Cd2Hg3S2Se3 [Cm] by GGA-PBEsol → mean atomic volume 27.3 Å3/atom